Formula, Space group, Case, Method, out-of-plane strain normal to (0001) [%]
PtTe, "R-3m, #166", +1% biaxial strain in the (0001) plane, rev-vdW-DF2, -1.328
ScAlN2, R-3m, +1% biaxial strain in the (0001) plane, DFT-LDA, -0.367
ordered LiTa0.5Nb0.5O3, "R-3, #148", -1.2% biaxial strain in the (0001) plane, GGA-PBEsol, 0.887
MoSTe, R3m, -1.6% biaxial strain in the (0001) plane, r2SCAN+D3(BJ), 1.010
MoSeTe, "P-6m2, #187", -2.25% biaxial strain in the (0001) plane, PBE+D3(BJ), 1.000
Ca5ZnO6, "P-6m2, #187", -1.5% biaxial strain in the (0001) plane, r2SCAN meta-GGA, 0.831
Ba2CrMnO6, "P-3m1, #164", +2% biaxial strain in the (0001) plane, GGA-PBE, -0.481
germanium(II) sulfide, "R3m, #160", +0.75% biaxial strain in the (0001) plane, DFT-LDA, -0.816